First-principles data

1. fluorinated α-phase Al₂O₃(0001) with 10.2 F per square nanometre, ligand transfer F* + SiCl3(CH3) → Cl* + SiFCl2(CH3), which hands Cl to a top Al atom (originally bonded to 2 O and 2 F), 1.37 nm² supercell: r2SCAN+rVV10 (remark: not checked against measurements; the starting site has a lower form) energy of the most strongly bound state found (relative to the separated reactants) -1.08 eV, reaction energy (from the most strongly bound state found to the separated products) 0.76 eV